Within WC, a sheet of HfZrS2Te2 is found to have a work function of 5.10 eV. Within r2SCAN meta-GGA, the (110) surface of Ag4SbSe4 in C2/m (14.7 Å film) is found to have a work function of 5.41 eV. The (110) surface of Mn3Fe3Ni4 in P4/mmm (5.2 Å film) was studied in DFT (PBEsol), where its work function equals 4.56 eV. The (11-20) surface plane of TiNb3C3 (titanium niobium carbide) in R3m (7.7 Å thick film) was studied in TM, where its work function equals 3.58 eV.